First-principles data

Calculations on amorphous Al37Si33B30 oxynitride with 21% N with r²SCAN with HSE06's shift (remark: a learned potential made the glass) yield a calculated E_g (Tauc) of 5.52 eV and a n(633 nm) of 1.624.
With r²SCAN with HSE06's shift, we obtain for Ge9Sb32Se59 glass (remark: a learned potential made the glass; this method failed a lab check: Tauc gap, between like materials) a calculated E_g (Tauc) of 1.40 eV.
With r²SCAN with HSE06's shift, we obtain for amorphous Si90Y10 oxide (remark: a learned potential made the glass) a calculated E_g (Tauc) of 6.63 eV and a n(633 nm) of 1.521.
Calculations on amorphous Zr61Ti23La16 oxide with r²SCAN with HSE06's shift (remark: a learned potential made the glass) yield a calculated E_g (Tauc) of 4.53 eV and a n(633 nm) of 2.186.
Calculations on As28Ge37Sb5Se30 glass with r²SCAN with HSE06's shift (remark: a learned potential made the glass; this method failed a lab check: Tauc gap, between like materials) yield a calculated E_g (Tauc) of 0.584 eV.
Calculations on amorphous Hf56Al30Si14 oxynitride with 29% N with r²SCAN with HSE06's shift (remark: a learned potential made the glass) yield a calculated E_g (Tauc) of 4.30 eV and a n(633 nm) of 2.090.
Calculations on amorphous Zr79Si21 oxide with r²SCAN with HSE06's shift (remark: a learned potential made the glass) yield a calculated E_g (Tauc) of 5.33 eV and a n(633 nm) of 2.062.
Calculations on Se0.5As0.25Ge0.25 glass with r²SCAN with HSE06's shift (remark: a learned potential made the glass; this method failed a lab check: Tauc gap, between like materials) yield a calculated E_g (Tauc) of 1.20 eV.
With r²SCAN with HSE06's shift, we obtain for Al0.5B0.45Zr0.05O1.525 glass (remark: a learned potential made the glass) a calculated E_g (Tauc) of 5.53 eV and a n(633 nm) of 1.626.
With r²SCAN with HSE06's shift, we obtain for In0.6Ge0.28W0.12O1.82 glass (remark: a learned potential made the glass) a calculated E_g (Tauc) of 3.23 eV and a n(633 nm) of 1.981.
With r²SCAN with HSE06's shift, we obtain for Si0.64Ca0.18Y0.18OxNy glass (N/(N+O) = 0.47) (remark: a learned potential made the glass) a calculated E_g (Tauc) of 4.63 eV and a n(633 nm) of 1.884.
Calculations on As13Sb17Te70 glass with r²SCAN with HSE06's shift (remark: a learned potential made the glass; this method failed a lab check: Tauc gap, between like materials) yield a calculated E_g (Tauc) of 0.584 eV.
Calculations on Al0.94Si0.06O1.53 glass with r²SCAN with HSE06's shift (remark: a learned potential made the glass) yield a calculated E_g (Tauc) of 5.62 eV and a n(633 nm) of 1.676.
With r²SCAN with HSE06's shift, we obtain for Ta0.59Lu0.22Si0.19O2.185 glass (remark: a learned potential made the glass) a calculated E_g (Tauc) of 4.85 eV and a n(633 nm) of 1.937.
Calculations on Ge50Se29Te21 glass with r²SCAN with HSE06's shift (remark: a learned potential made the glass; this method failed a lab check: Tauc gap, between like materials) yield a calculated E_g (Tauc) of 0.451 eV.
With r²SCAN with HSE06's shift, we obtain for Si0.76Zr0.15B0.09OxNy glass (N/(N+O) = 0.32) (remark: a learned potential made the glass) a calculated E_g (Tauc) of 4.30 eV and a n(633 nm) of 1.789.
With r²SCAN with HSE06's shift, we obtain for Zr0.53Mg0.47OxNy glass (N/(N+O) = 0.5) (remark: a learned potential made the glass) a calculated E_g (Tauc) of 3.33 eV and a n(633 nm) of 2.316.
Calculations on amorphous Sb38As25Se37 with r²SCAN with HSE06's shift (remark: a learned potential made the glass; this method failed a lab check: Tauc gap, between like materials) yield a calculated E_g (Tauc) of 0.861 eV.
With r²SCAN with HSE06's shift, we obtain for Si0.64Al0.31B0.05OxNy glass (N/(N+O) = 0.58) (remark: a learned potential made the glass) a calculated E_g (Tauc) of 4.83 eV and a n(633 nm) of 1.843.
With r²SCAN with HSE06's shift, we obtain for Si0.7B0.3OxNy glass (N/(N+O) = 0.19) (remark: a learned potential made the glass) a calculated E_g (Tauc) of 5.54 eV and a n(633 nm) of 1.524.
Calculations on Al0.37Hf0.35La0.28OxNy glass (N/(N+O) = 0.49) with r²SCAN with HSE06's shift (remark: a learned potential made the glass) yield a calculated E_g (Tauc) of 3.48 eV and a n(633 nm) of 2.245.
With r²SCAN with HSE06's shift, we obtain for amorphous Ta66Hf28Zr6 oxide (remark: a learned potential made the glass) a calculated E_g (Tauc) of 4.74 eV and a n(633 nm) of 2.112.
Calculations on melt-quenched amorphous (Y₂O₃)₀.₅(Nb₂O₅)₀.₂₂(Al₂O₃)₀.₂(La₂O₃)₀.₀₈ with r²SCAN with HSE06's shift (remark: a learned potential made the glass) yield a calculated E_g (Tauc) of 4.55 eV and a n(633 nm) of 2.014.
Calculations on amorphous Zr85Sc10Ta5 oxide with r²SCAN with HSE06's shift (remark: a learned potential made the glass) yield a calculated E_g (Tauc) of 5.00 eV and a n(633 nm) of 2.193.
With r²SCAN with HSE06's shift, we obtain for amorphous Si53Ca47 oxynitride with 37% N (remark: a learned potential made the glass) a calculated E_g (Tauc) of 4.92 eV and a n(633 nm) of 1.813.
Calculations on amorphous Ge44Se39Te17 with r²SCAN with HSE06's shift (remark: a learned potential made the glass; this method failed a lab check: Tauc gap, between like materials) yield a calculated E_g (Tauc) of 0.721 eV.
With r²SCAN with HSE06's shift, we obtain for HfOxNy glass (N/(N+O) = 0.42) (remark: a learned potential made the glass) a calculated E_g (Tauc) of 3.31 eV and a n(633 nm) of 2.430.
With r²SCAN with HSE06's shift, we obtain for Hf0.5Ti0.3Y0.2O1.9 glass (remark: a learned potential made the glass) a calculated E_g (Tauc) of 4.52 eV and a n(633 nm) of 2.136.
Calculations on Al0.54Hf0.46OxNy glass (N/(N+O) = 0.17) with r²SCAN with HSE06's shift (remark: a learned potential made the glass) yield a calculated E_g (Tauc) of 4.64 eV and a n(633 nm) of 1.981.
Calculations on amorphous Hf27Ta27Ti24La22 oxide with r²SCAN with HSE06's shift (remark: a learned potential made the glass) yield a calculated E_g (Tauc) of 4.49 eV and a n(633 nm) of 2.142.
Calculations on S54Si46 glass with r²SCAN with HSE06's shift (remark: a learned potential made the glass; this method failed a lab check: Tauc gap, between like materials) yield a calculated E_g (Tauc) of 2.50 eV.
With r²SCAN with HSE06's shift, we obtain for amorphous Ge29Te47S24 (remark: a learned potential made the glass; this method failed a lab check: Tauc gap, between like materials) a calculated E_g (Tauc) of 0.806 eV.